Calculated properties

vdW-DF3-opt2 predicts that Si11C (P-4m2) has a D(E) averaged from about 0.4 eV below to about 0.4 eV above EF of 0.062 states/eV per atom.